DFT results

## Mg5Au2Sn2 in Cmce, 119Sn Mössbauer spectrum
DFT-r2SCAN results
Sn isomer shift relative to CaSnO3 or SnO2: 2.43 mm/s
Sn Mössbauer ΔE_Q: -0.80 mm/s
EFG V_zz (Sn): 8.65 ×10²¹ V/m²
η_Q(Sn): 0.88

## As8Se3 in No. 166
r2SCAN+rVV10 results
(ρλ)_max (worst transport axis): 128 ×10⁻¹⁶ Ω m²

## Y6Au5Zn in Cmmm
DFT-r2SCAN results
average Bader volume of Y: 15.9 Å^3
average Bader volume of Au: 31.2 Å^3
average Bader volume of Zn: 24.4 Å^3

## Sc4Bi2SbSe in No. 10
r2SCAN+rVV10 results
5s-projected electron count per Sb site in the occupied bands: 1.6
centroid of the occupied Sb 5s PDOS (E_F = 0): -10.03 eV
5p-projected electron count per Sb site in the occupied bands: 4.0
centroid of the occupied Sb 5p PDOS (E_F = 0): -3.12 eV
4p-projected electron count per Se site in the occupied bands: 4.8
centroid of the occupied Se 4p PDOS (E_F = 0): -4.87 eV

## Sc3AlSi2 in No. 71
DFT-r2SCAN results
average QTAIM charge of Sc: 1.45 e
average QTAIM charge of Al: 0.29 e
average QTAIM charge of Si: -2.32 e

## ScZr2Ru2 in No. 63
DFT-r2SCAN results
average Bader volume of Sc: 10.9 Å^3
average Bader volume of Zr: 16.3 Å^3
average Bader volume of Ru: 23.8 Å^3

## KNa2CeBr6 in No. 146
r2SCAN+U results
total magnetic moment per atom: 0.10 μB/atom

## Ni5Ga2Sb in I4/mmm
DFT-r2SCAN results
interband part of Im ε(ω) at a photon energy of 0.5 eV: 78
interband part of Im ε(ω) at a photon energy of 0.75 eV: 92
interband part of Im ε(ω) at a photon energy of 1 eV: 49
interband part of Im ε(ω) at a photon energy of 1.25 eV: 29
interband part of Im ε(ω) at a photon energy of 1.5 eV: 24
interband part of Im ε(ω) at a photon energy of 2 eV: 14

## Pd4AgAu2 in No. 1
DFT-r2SCAN results
N(E_F) with SOC: 0.76 per eV per atom

## Rb2NiP2 in Cmcm
DFT-HSE06 results
calculated band gap: 1.86 eV

## KLaCdO3 in P21/m
r2SCAN shifted to the HSE06 gap results
refractive index extrapolated to infinite wavelength: 1.98
electronic part of the relative permittivity (ε_el): 3.94
refractive index at a wavelength of 589 nm: 2.03
long-wavelength birefringence: 0.065
optical anisotropy Δn (589 nm): 0.073
ν_d: 27

## FrBiO2 in No. 15
r2SCAN+rVV10 results
average QTAIM charge of Fr: 0.85 e
average QTAIM charge of Bi: 1.68 e
average QTAIM charge of O: -1.26 e